r2SCAN+rVV10 gives the reaction O-Ta(NtBu)(NEt2)2* + H2O → O-Ta(NtBu)(NEt2)(OH)* + HNEt2 (co-reactant's ligand exchange; following O-H* + Ta(NtBu)(NEt2)3 → O-Ta(NtBu)(NEt2)2* + HNEt2; the grafted Ta is bonded to one O and one OH of the surface) on hydroxylated (0001) slab of hexagonal La2O3 bearing 10.0 OH per square nanometer of surface (periodic surface cell, 1.20 nm²) (remark: not checked against measurements) a binding energy before reaction (negative if bound) of -0.85 eV, an overall reaction energy, from separated reactants to separated products of -0.45 eV, a reaction energy ΔE, separated reactants → separated products, at the most favorable site found of -0.59 eV, an energy change from separated reactants to products still adsorbed on the surface of -0.96 eV and a ΔE_des of the gaseous product of 0.52 eV.
LDA gives a bilayer of HfSSe (S-Hf-Se from the bottom) on HfSe2 in AbC BcA stacking (sites lettered from the bottom, anions in capitals, strained to a common lattice) (remark: not checked against measurements; rough, as the gap is nearly or fully closed) a bilayer energy minus that of the AbC AbC stacking sequence of 39.02 meV per unit cell, a distance from the top atomic plane of the lower layer to the bottom atomic plane of the upper layer of 3.034 Å, an out-of-plane potential difference (top minus bottom, in vacuum) of -103.1 mV, an in-plane rigid-layer mode frequency of 7.2 1/cm and a wavenumber of the rigid-layer breathing mode of 27.3 1/cm.